Calculated properties

crystal	theory	longest Ti-Cl bond length within the adsorbate [Å]
Ti(C2H4)CpCl2 adsorbed on Al-terminated γ-TiAl(110)	rev-vdW-DF2	2.54